According to r2SCAN meta-GGA, CaYPt (Pnma) has a calculated band gap of 0.00 eV.

According to r2SCAN meta-GGA, Ti₃Mo₂GeC₄ (P6₃/mmc) has a calculated band gap of 0.00 eV.